trigonal ordered Sn0.5Si0.125Ge0.375 (P3m1) (+3% biaxial strain in the (0001) plane, other dimensions held) was studied in PBEsol, where its strain energy equals 19.03 meV per atom and its direction-averaged in-plane stress σip (positive for tension) equals 3.528 GPa.

Within GFN1-xTB (tight binding), CuPt-ordered InP0.5As0.5 (+1% biaxial strain in the (0001) plane) is found to have a strain energy of 1.655 meV per atom and a direction-averaged in-plane stress σip (positive for tension) of 0.971 GPa.